compound, system, functional, remark, "change in Griffith work of interfacial separation per solute atom (Rice-Wang, negative if embrittling), solute at the energetically preferred site on either fracture surface [eV]", "solute-induced change in work of separation, with the solute at its most stable site on either fracture surface [J/m²]"
Co at the (11-24)[1-100] symmetric tilt grain boundary in hcp Ru, one solute atom per 0.65 nm², r2SCAN, only its sign was checked against measurements; the host has moments that may be an artifact, -0.57, -0.14